Calculated properties

HSE06 run on Co2PdNi (space group P-6m2), (11-20) surface, 3.8 Å film (remark: doubtful: it includes the strain energy of another functional's geometry) finished: surface energy per unit area = 1.20 J/m^2
LDA run on Ba2Ta2O7 (space group C2/m), (110) surface, 18.6 Å film finished: ionization energy = 6.37 eV
r2SCAN run on Ti₂HfSiO₈ (space group Imm2, No. 44), (010) surface, 9.7 Å thick finished: ionization energy = 7.19 eV
HSE06 run on PdPtCo₂ (space group P4/mmm, No. 123), (110) surface, 9.3 Å thick finished: calculated energy gap = 0.00 eV
r2SCAN run on SnGe2Si3N8 (space group R3m), neutral Ge-on-Si antisite, 28-atom cell, from the pure elements finished: formation energy = 2.61 eV
r2SCAN run on SiO₂ (silica) (space group C2/m, No. 12), Ag atom occupying a Si lattice site (Ag_Si) (site 2 of 3), 1-in-12 replacement finished: net spin magnetization integrated over the cell = 1 μ_B, largest on-site spin moment = 0.322 μ_B
r2SCAN+SOC run on Ir₂ErSi₂ (space group I4/mmm, No. 139), (100) surface, 4.0 Å thick finished: largest on-site spin moment = 2.699 μ_B, maximum magnitude of the site-projected orbital moment = 0.960 μ_B
PBEsol run on YNp3H8 (space group Pm-3m) finished: magnetic moment = 0.99 μ_B/atom
LDA run on CaKRbH₄ (space group I4mm, No. 107), (100) surface, 11.0 Å thick finished: calculated energy gap = 2.90 eV
HSE06 run on Cu2ZnO4 (space group C2/c) finished: calculated largest eigenvalue gap in the neighborhood of the Fermi level = 1.926 eV, calculated energy gap between occupied and unoccupied states = 1.926 eV
PBEsol run on Ni₂Rh₃Hf₃B (space group P6̄2m, No. 189), neutral Rh-on-Ni antisite defect (Rh_Ni), pure-element reservoirs, 27-atom supercell finished: formation energy = -0.03 eV
PET-OMat-S+D3(BJ) (machine-learned potential) run on Hg₅BeTe₆ (space group Cm, No. 8), Au atom occupying a Hg lattice site (Au_Hg) (site 1 of 3), 1-in-15 replacement finished: substitutional energy = 0.37 eV
RS-DDH run on Al₂Ga₃N₄P (space group Cm, No. 8) finished: calculated largest eigenvalue gap in the neighborhood of the Fermi level = 1.459 eV, calculated energy gap between occupied and unoccupied states = 1.459 eV
HSE06 run on Ba3CaSn2O9 (space group P-3m1), neutral Ba vacancy (site 1 of 2), 30-atom cell, from the pure elements (remark: doubtful: it includes the strain energy of another functional's geometry) finished: formation energy = 11.10 eV
PBEsol run on NiIr₄Y₅ (space group P4/mmm, No. 123) finished: average DOS within approximately ±0.2 eV of the Fermi level = 0.540 states/eV per atom
r2SCAN run on TiMo2SiC4 (space group P3m1), neutral O interstitial, 32-atom cell finished: average DOS within approximately ±0.4 eV of the Fermi level = 0.262 states/eV per atom